Calculated properties

crystal & symmetry & system & method & remark & result \\
\hline
Rb2TiBrCl5 & I4mm & - & hybrid DFT (HSE06) & - & shear modulus (Hill average) 5.85 GPa; Young's modulus (Hill average) 14.92 GPa; energy of mixing from Rb2TiBr6 and Rb2TiCl6 in the Fm-3m structure 1.680 meV/atom; Poisson's ratio (Hill average) 0.276; longitudinal speed of sound in a polycrystal 2.536 km/s; transverse speed of sound in a polycrystal 1.412 km/s \\
Co6Al5Ga3 & Pm & - & HISS & doubtful: it includes the strain energy of another functional's geometry & energy of mixing from Co3Ga4 and Co3Al4 in the R-3m structure -16.59 meV/atom \\
Ca5Pd4Ag & P4/mmm & (101) surface, 3.4 Å film & hybrid DFT (HSE06) & doubtful & density of states within about 0.2 eV of the Fermi level 0.472 states/eV per atom \\
LiScC2O6 & R-3, No. 148 & neutral V(C), supercell size: 30 atoms, reference: pure elements & r2SCAN+D3(BJ) & doubtful: it includes the strain energy of another functional's geometry & formation energy 7.8 eV \\
LaZrSi & P4/nmm & Ta substituting for Zr, 1 in 8 & hybrid DFT (HSE06) & - & density of states within about 0.4 eV of the Fermi level 0.812 states/eV per atom \\
HfNb2Si2 & P4/mbm, No. 127 & (100) surface, 10.2 Å thick film & vdW-DF-C09 & - & work function 3.9 eV \\
K2InGaTe4 & I-4, No. 82 & - & SevenNet-0 (machine-learned potential) & - & volume 40 Å³ per atom \\
PtNi2Cu5 & I4/mmm, No. 139 & (100) surface, 3.6 Å thick film & DFT (LDA) & - & magnetic moment 0.1 μB per atom \\
Ba2GeO4 & I4/mmm, No. 139 & (001) surface, 12.9 Å thick film & DFT (PBEsol) & - & surface energy 0.4 J/m² \\
RuIrCo3 & Imm2, No. 44 & (010) surface, 5.3 Å thick film & BEEF-vdW & doubtful: it includes the strain energy of another functional's geometry & surface energy 2.7 J/m² \\
NbPd & C2/m, No. 12 & (100) surface, 4.5 Å thick film & hybrid DFT (HSE06) & doubtful & density of states within about 0.2 eV of the Fermi level 0.583 states/eV per atom \\
K2PbSSe & P21/m, No. 11 & (010) surface, 4.3 Å thick film & HISS & - & electron affinity 1.5 eV \\